Simulation summary

beta-gallium(III) oxide, pair made of a gallium self-interstitial and substitutional calcium on the gallium site, charge 0, on the Ga site with 6 O at 1.94 to 2.07 Å, atom: Ca with 6 O at 2.17 to 2.32 Å, part of the defect; HSE06 ΔSCF on r²SCAN geometries (remark: such values missed their lab check, which had only other elements); ΔEB(Ca 2p) relative to Ca_Ga (q = -1) 0.58 eV
anatase (titanium dioxide), substitutional zinc on the titanium site, total magnetization (μB): 2 for q = +2, 1 for q = +1; HISS (remark: the same atoms are lower as another defect; the host also self-traps holes; from an extrapolated curve; such barriers missed their lab check, and real ones can be far lower); classical barrier for hole capture at charge state +1 (configuration-coordinate diagram) 0.03 eV; Marcus-theory energy barrier to hole capture, initial charge +1 0.03 eV
the reaction SiH4* → SiH3* + H* on Ni/Si-terminated NiSi(111) precovered with 1.9 dmap per nm², 1.54 nm² cell, dmap: 1-dimethylamino-2-propoxide; optB88-vdW//rev-vdW-DF2 (remark: the same calculation in rev-vdW-DF2 missed its lab check on clean surfaces' barriers; an adsorbed state may be short-lived; the layer has a lower arrangement that the search missed); reaction barrier measured from the adsorbed reactant 0.40 eV
Cl migration along a Σ3 [1-10](112) symmetric tilt boundary of bcc-W; r²SCAN (remark: this method missed its lab check; metastable, as the host can rebuild around the defect); [1-10] diffusion activation energy, migration plus any defect formation 3.42 eV; [11-1] diffusion activation energy, migration plus any defect formation 3.33 eV
wurtzite ZnO (space group P63mc), Ag on Zn's site next to Ga on Zn's site, in its lowest form at each charge; HSE (remark: it may have changed its form; not checked against measurements); ε(+1/0) − E_VBM at -2% biaxial (001) strain 0.789 eV
saturated AlN(10-10) with one Al–NH2 bond per topmost Al and one N–H bond per topmost N, band of the scissor of NH2 bonded to Al (the lower in wavenumber of 2 such; 2 modes per cell) at the reacting site after the step N-H* + N-Hf(NH2)3* → (N)2Hf(NH2)2* + NH3 (earlier: HfCl4 binds at N-H and loses Cl as HCl, then NH3 replaces the grafted group's Cl with NH2, releasing HCl (three times)), computational cell 0.9 nm² in area; rev-vdW-DF2 (remark: the product may have lower forms); intensity-weighted average harmonic wavenumber 1463 1/cm
amorphous mixed oxide of indium, gallium and zinc in the atomic proportions 3:2:1, Ga atom (bonded to 4 O; to 5 O without the defect; 3.00 Å from the defect) at interstitial H (charge -1; as a hydroxyl; nearest metals Ga at 2.4 Å, In at 2.7 Å, Ga at 2.8 Å, Ga at 3.0 Å and Ga at 3.0 Å); r²SCAN (remark: not checked against measurements; a learned potential made the glass; metals trap two of the electrons, and in HSE06 such forms are almost never as stable as charge +1; without the cell's charged background, about 0.2 eV higher per unit of positive charge; with the core hole its sign may differ); Ga 1s XPS binding energy shift (initial-state approximation) referenced to the mean of all Ga sites in the defect-free film -0.23 eV; initial-state Ga 1s core-level binding energy shift relative to the same atom in the defect-free structure 0.01 eV
cobalt aluminide (space group Pm-3m), relaxed [111] tensile loading at a fixed hydrostatic pressure of 8 GPa, with the pressurized crystal as the stress and strain reference; r²SCAN (remark: run without spin, though a magnetic state lies lower at the highest stress); tensile stress (true) at 30% extension 38.7 GPa; tensile stress (true) at 32.5% extension 38.0 GPa
β-silicon nitride (space group P63/m), pair made of a nitrogen monovacancy and substitutional carbon on the silicon site, N sublattice position coordinated by 3 Si atoms, mean separation 1.73 Å, total spin magnetization 0 μB (charge state +3), 1 μB (charge state +2); HISS (remark: one charge is never the lowest (negative U); the carrier changes its orbital on the way; such barriers missed their lab check, and real ones can be far lower); Marcus barrier for conduction-band electron capture by the +3 charge state 0.99 eV; classical barrier for hole capture at charge state +2 (configuration-coordinate diagram) 0.01 eV; Marcus-theory energy barrier to hole capture, initial charge +2 0.00 eV
SiH2I adsorbed on Si-terminated IrSi(011) (axes b < a < c) precovered with 5.1 F per nm², 1.57 nm² cell; optB88-vdW//rev-vdW-DF2 (remark: the same calculation in rev-vdW-DF2 missed its lab check on clean surfaces; a bond is so stretched that an adsorbate may be little more than its pieces; an adsorbed state may be short-lived); formation energy relative to SiH4(g), HI(g) and H2(g) -2.68 eV
trinickel aluminide (space group Pm-3m), Ni randomly substituted for Al, defect concentration 5.8 per 100 sites overall, 23% on the Al sublattice, FM starting configuration, frozen lattice, orientationally averaged, 1/ρ = 1/ρ_↑ + 1/ρ_↓; r²SCAN + Kubo-Greenwood on PBEsol geometries (remark: the extrapolation to zero broadening is over 20% unsure; spin mixing could raise it; spin-orbit coupling, which is left out, would probably raise it; functionals differ widely on it; any ferromagnetism of this host is weak, and may not be real; this functional tends to overestimate metals' moments); ρ_res 25.4 μΩ·cm; residual electrical resistivity normalized by defect concentration 4.4 μΩ cm per % of sites
HCHO(ads) → CH2(ads) + O(ads) on Mo(110) at a CO precoverage of 12.5 nm⁻², slab area 1.12 × 10⁻¹⁴ cm² per cell; RPBE//rev-vdW-DF2 (remark: any barrier to entering the layer is left out); transition-state level on the energy profile, with the gas-phase reactant as zero 1.71 eV
cubic Y2O3 (space group Ia-3), Zn on Y's site, charge 0, spin 1/2, on the Y site with 6 O at a mean 2.28 Å, about C1 symmetry, nucleus: Zn with 4 O at 2.00 to 2.21 Å, part of the defect, 2.86 Å from the atom with the most spin; PBEsol on HSE06 geometries (remark: a lower, rearranged state exists; the sign means little, as η is near 1); CQ(⁶⁷Zn) 6.68 MHz
Al2O3 monolayer in the α-In2Se3 structural family, polar initial geometry, 4-coordinated metal lower and 6-coordinated metal upper, then relaxed; r²SCAN+rVV10 (remark: not checked against measurements; another form is lower than the polar one); shortest Al–O interatomic distance for Al with 4 neighbours 1.69 Å; maximum Al–O bond length for Al with coordination number 4 1.79 Å; shortest Al–O interatomic distance for Al with 6 neighbours 1.80 Å; maximum Al–O bond length for Al with coordination number 6 2.12 Å
HfO2 (space group Pca21), Sr on Hf's site next to Sr on Hf's site, charge 0, spin 1, about C1 symmetry, nucleus: O with 2 Hf at 2.02 to 2.07 Å, 1 O at 2.23 Å and 1 Sr at 2.57 Å, 3.14 Å from the atom with the most spin; r²SCAN on HSE06 geometries (remark: the electron may be partly the host's own; in a test radical the isotropic part was over 25% off the all-electron value); ¹⁷O A_iso -37.2 MHz; anisotropic ¹⁷O hyperfine coupling constant b (A∥ = a + 2b) -38.6 MHz
amorphous In-Ga-O with In:Ga = 1:5, Ga atom (bonded to 4 O; to 5 O without the defect; 2.24 Å from the defect) at an O vacancy holding one H (charge +1; as H on metal; the missing O was bonded to 3 Ga; nearest metals Ga at 2.0 Å, Ga at 2.1 Å, Ga at 2.2 Å, In at 3.5 Å and In at 3.7 Å); HSE06 on r²SCAN geometries (remark: such values missed their lab check; a learned potential made the glass; the sign means little, as η is near 1); ⁷¹Ga quadrupolar coupling constant C_Q 20.4 MHz